{"formula": "LaYTl2S4", "sg": "P2/m", "case": "+2.4% biaxial strain in the (001) plane", "xc": "r2SCAN", "maximum distance from S to its first-shell neighbors [Å]": 3.353, "lattice strain perpendicular to the (001) planes [%]": -2.042}
{"formula": "BeZn3Te4", "sg": "I-42m", "case": "ε_biax = +2% in the (001) plane, all other strains zero", "xc": "HSE06", "computed band gap [eV]": 2.49}
{"formula": "wurtzite AlN", "sg": "P63mc", "case": "+2% uniaxial strain along [0001]", "xc": "r2SCAN", "lattice parameter along the a axis [Å]": 3.094, "lattice parameter c [Å]": 5.075, "theoretical density [g/cc]": 3.236, "average nearest-neighbour interatomic distance [Å]": 1.891, "smallest first-neighbour distance of nitrogen [Å]": 1.891, "maximum distance from N to its first-shell neighbors [Å]": 1.917, "measured": "unstrained AlN (point group 6mm, P63mc): density = 3.26 g/cm³; unstrained AlN (wurtzite, P63mc): a = 3.112 Å (300 K)"}
{"formula": "MgTe", "sg": "F-43m", "xc": "HSE06+BSE", "n at 589 nm including e–h interaction": 2.756}
{"formula": "Sr3As2", "sg": "P-3m1", "xc": "N12", "reciprocal of the direction-averaged inverse hole effective mass [m₀]": 0.197, "Voigt–Reuss–Hill shear modulus [GPa]": 16.92, "E_VRH [GPa]": 43.60, "elastic stiffness coefficient c11 [GPa]": 63.43, "elastic stiffness coefficient c12 [GPa]": 28.86, "elastic stiffness coefficient c13 [GPa]": 27.36}
{"formula": "Pb3SnTi2O9", "sg": "P4mm", "xc": "PBEsol", "remark": "doubtful: it relaxed to a cell whose proportions differ from the given one's by over 8%", "reciprocal of the direction-averaged inverse hole effective mass [m₀]": 0.568}
{"formula": "Rb2TeO2F4", "sg": "I4/m", "case": "-2.4% [001] uniaxial strain, lateral dimensions fixed", "xc": "PBEsol", "static dielectric constant κ": 5.5}
{"formula": "ordered CdS0.4Se0.4Te0.2", "sg": "I-4m2", "xc": "PBEsol", "m_e* [m₀]": 0.06}
{"formula": "Zr2TiCo6Sn3", "sg": "Immm", "xc": "rVV10", "net spin moment [μB per atom]": 0.51}
{"formula": "In7N2P4As", "sg": "R3m", "xc": "MACE-MPA-0 (machine-learned potential)", "wavenumber of the lowest-lying optical phonon at the Brillouin zone centre (negative if imaginary) [cm⁻¹]": 25.55}
{"formula": "MgGa2Se2Te2", "sg": "C2", "xc": "r2SCAN", "wavenumber of the lowest-lying optical phonon at the Brillouin zone centre (negative if imaginary) [cm⁻¹]": 62.07, "average ε_∞": 6.755, "n_∞ (orientational average)": 2.599}
{"formula": "InAl2BSb4", "sg": "P3m1", "xc": "PBEsol", "remark": "without LO-TO splitting", "highest optical phonon frequency at Γ [cm⁻¹]": 521}